ωB97M-V/C-PCM//B3LYP-D4 run on the aqueous cleavage of the Ti-O bond of Ti(OSiH3)2(OH)-OSiH3 (a cluster model of a silicate of Ti) by acid hydrolysis with H3O⁺, 3 further explicit waters, etchant at 1 mol/L, hydrolysis (remark: this method missed its lab check; includes the metal's uptake of water; the metal may hold too few waters; forms with a further bridge, which can be much lower, were left out) finished: reactant-complex free energy at 25 °C, referenced to the free reactants = -7.7 kJ mol⁻¹, ΔG(separated reactants → TS) at 25 °C for Ti–O rupture = 53.8 kJ mol⁻¹, Gibbs free energy of the product complex relative to the separated reactants at 25 °C = 26.7 kJ mol⁻¹
r²SCAN run on cubic Y2O3 (space group Ia-3), N on O's site next to Si on Y's site, charge 0, on the Y site with 6 O at 2.25 to 2.33 Å (remark: such values missed their lab check, which had only other elements) finished: initial-state Y 3d BE shift vs. pristine bulk (one atom at 3.0 Å from the defect center, lower-valued of 2 distinct environments there) = -0.23 eV, initial-state Y 3d core-level binding energy shift relative to the pristine crystal for an atom 3.0 Å from the defect center (higher value of 2 inequivalent site types at that distance) = -0.08 eV, initial-state chemical shift of the yttrium 3d binding energy for one atom 3.1 Å from the centre of the defect, referenced to the perfect lattice = 0.14 eV, initial-state chemical shift of the yttrium 3d binding energy for one atom 3.6 Å from the centre of the defect, referenced to the perfect lattice = -0.11 eV, initial-state chemical shift of the yttrium 3d binding energy for one atom 3.7 Å from the centre of the defect, referenced to the perfect lattice = -0.09 eV, initial-state chemical shift of the yttrium 3d binding energy for one atom 4.9 Å from the centre of the defect, referenced to the perfect lattice = 0.47 eV
PW6B95-D3(BJ)//ωB97X-D3(BJ) run on the product complex of the gas-phase ligand exchange WCl5 + Ga(CH3)3 → W(CH3)Cl4 + Ga(CH3)2Cl, doublet (remark: not checked against measurements; strong spin-orbit coupling is left out) finished: H_rel (298 K, separated reactants as zero) = -127.7 kJ mol⁻¹
RPBE//r2SCAN+rVV10 run on bare GaP(110), etch step CCl4(g) → CCl3 (near the surface, with no covalent bond to it) + Cl (on 1 Ga) (CCl4 breaking its C-Cl bond), 1.25 nm² cell (remark: not checked against measurements) finished: adsorption energy of the reactant in the initial state, negative when bound = 0.28 eV, reaction energy from the separated reactants to the product = 0.75 eV
RPBE on r2SCAN geometries run on TaN (space group No. 187), interstitial Cu diffusion (remark: not checked against measurements; a lower path may be missing) finished: Em in the (001) plane = 3.43 eV, upper bound on the 3D migration barrier = 4.70 eV
TASK on r2SCAN geometries run on CdTe (F-43m) with Cl on 1.56% of the Te sites (2.3×10²⁰ cm⁻³), periodic array of neutral dopants, at the undoped r2SCAN+rVV10 lattice, no spin-orbit coupling (remark: not checked against measurements) finished: cell volume times rms matrix element of the dopant potential between conduction states separated by 0.42 Å⁻¹ and lying 0.82 eV from the band edge = 230 eV Å³
r²SCAN run on a-In–Ga–Zn–O with cation ratio In:Ga:Zn = 1:3:6, Ga atom (neighbours O at 1.80, 1.86 and 1.87 Å; nearest metal Zn at 2.62 Å; 2.28 Å from the defect) with the most spin in its sphere at an O vacancy holding one H (charge 0; as H on metal; the missing O was bonded to 2 Ga and 2 Zn; nearest metals Zn at 2.0 Å, Zn at 2.1 Å, Ga at 2.1 Å, Ga at 2.3 Å and Zn at 3.1 Å) (remark: not checked against measurements; a learned potential made the glass; this method's Ga and In couplings were 30 to 70% too small in two measured radicals; the isotropic part lacks core polarization; this form is never the stable one in HSE06) finished: isotropic component of the ⁶⁹Ga hyperfine coupling tensor = 1317 MHz, ⁶⁹Ga hyperfine tensor eigenvalue closest to zero = 1247 MHz, principal ⁶⁹Ga HFCC (middle in magnitude) = 1251 MHz, largest-magnitude principal component of the gallium-69 hyperfine interaction = 1452 MHz
DD-PBE0 on HSE06 geometries run on theta-Al₂O₃, complex formed by an Al vacancy and a N substitutional on O, charge -2, spin 1, on the Al site with 4 O at a mean 1.77 Å and the O site with 3 Al at a mean 1.83 Å, about Cs symmetry, nucleus: Al with 6 O at 1.84 to 1.96 Å, part of the defect, 3.53 Å from the atom with the most spin (remark: the isotropic part lacks core polarization) finished: ²⁷Al Fermi contact coupling A_iso = -0.17 MHz, ²⁷Al anisotropic hyperfine constant b (A∥ = a + 2b) = 0.45 MHz
HSE06-D3(BJ) on r2SCAN+rVV10 geometries run on parallel two-layer stack with ZrSe₂ (AbC) below and MgBr₂ (AbC) above, stacking order: bottom → top, anions: uppercase, in-plane lattices: strained to match (remark: not checked against measurements) finished: electrostatic potential step Δφ across the slab (vacuum above minus below) = 95.6 mV
r2SCAN with HSE06 band edges run on Al₈SbAs₇ (space group No. 216), Ta interstitial, ordered alloy (remark: a lower state may be missing; such peaks were too low in GaN) finished: peak emission energy Eem for hole capture at charge +1 (if radiative) = 0.73 eV
ωB97X-D3(BJ) run on transition state of the gas-phase ligand exchange Mo(CH2CHCH2)Cp(CO)2 + SiH(CH3)3 → MoHCp(CO)2 + Si(CH2CHCH2)(CH3)3, reaction path with 2S+1 = 1 finished: Mo-C distance (breaking bond) = 2.41 Å, MBO(Mo–C) for the breaking bond = 0.47, Si-H distance (breaking bond) = 2.13 Å, MBO(Si–H) for the breaking bond = 0.17, length of the forming Mo–H bond = 1.71 Å, Mayer's bond order for the nascent molybdenum-hydrogen bond = 0.71
r²SCAN run on N on O's site near the interface of amorphous SiO2 on amorphous InGaZnO4 (model 2), 1.5 Å into the amorphous InGaZnO4 from interface 1 (remark: one site in one model; a metastable level in HSE06; the glass itself may hold the carrier; the defect moves or rebonds away from this site; includes a wider rearrangement of the stack; an unsure charge correction; the same calculation in HSE06 missed its lab check) finished: (+5/+4) charge transition level above the VBM of amorphous InGaZnO₄ = 0.76 eV
LAK on r2SCAN geometries run on amorphous indium zinc oxide with an atomic In:Zn ratio of 1:5, O atom (bonded to 1 In and 3 Zn at 1.96 to 2.12 Å), no defects, quench #5 (remark: such values missed their lab check; a learned potential made the glass) finished: ¹⁷O quadrupole coupling C_Q (eQV_zz/h) = 1.85 MHz
GGA-PBEsol run on Si-alloyed polar Pca2₁ Hf₀.₂₅Zr₀.₇₅O₂ with Si on 3.12% of cation sites, zero pressure, single Zr₂₄Hf₇SiO₆₄ SQS realization, uniform (no nucleation or domain walls) switching via Pbcm with through-plane O displacement past the cations (remark: the same calculation in r2SCAN+rVV10 missed its lab check; real films switch at far lower fields) finished: homogeneous-switching coercive field from the path's steepest slope, forward = 17.4 MV/cm, intrinsic coercive field for backward switching, from the steepest slope of the energy path = 17.0 MV/cm
HSE run on P vacancy with added H near the interface of Al₂O₃ on In-terminated InP(001), 2.0 Å beneath interface 1 in InP, upper cation-terminated (001) InP–Al₂O₃ interface (remark: one site in one model; the passivant doesn't stay bonded at the defect; includes a wider rearrangement of the stack; its depth differs with its charge; this method missed its lab check) finished: Fermi level position above the InP VBM where the stable charge state changes between +2 and 0 = 0.73 eV
PBE0-D3(BJ)/SMD//B3LYP-D4 run on the aqueous oxidation of the Si-Ge bond of Si(GeH3)(OH)2-GeH3 (a cluster model of SiGe) by HO2⁻, 2 further explicit waters, etchant at 1 mol/L, multistep oxidation (remark: this method missed its lab check; no saddle was found, so a constrained structure stands in for it) finished: Gibbs free energy of the first transition state (Si-O bond formation) relative to the separated reactants at 25 °C = 25.9 kJ mol⁻¹